Computed values

| crystal | space group | case | method | theoretical band gap [eV] | experimental value |
|---|---|---|---|---|---|
| InGa3O6 | Cm | - | PBEsol | 1.63 | (In0.25Ga0.75)2O3 (alloy): band gap 4.55 eV (PLD film) |
| MgZnO$_{2}$ | P3m1 | P3m1 order with 33% unlike pairs | PBE0@PBE | 4.15 | Mg0.5Zn0.5O (alloy): band gap 4.5 eV (film) |
| WMo3O12 | Pm | - | HSEsol | 2.50 | - |
| K$_{2}$SeO | P6$_{3}$mc | -1.6% uniaxial strain along [0001] | PBE0@PBE | 3.01 | - |